[r²SCAN] near-interface Ge dangling-bond defect backed by one Ge and two Si at SiO2 on relaxed Si0.25Ge0.75(001), 0.9 Å into the Si0.25Ge0.75 from interface 1, total charge -1, reaction: Ge-H + H in a bond of the channel → bare Ge + H2 (remark: one path at one site in one model; the bonds that change differ from those named; the same calculation in HSE06 missed its lab check): energy of the initial state relative to the neutral dangling bond alone, H2 in the gas and an electron at the conduction edge of Si0.25Ge0.75 = -0.08 eV, energy of the transition state relative to the neutral dangling bond alone, H2 in the gas and an electron at the conduction edge of Si0.25Ge0.75 = 0.32 eV, energy of the final state relative to the neutral dangling bond alone, H2 in the gas and an electron at the conduction edge of Si0.25Ge0.75 = -0.48 eV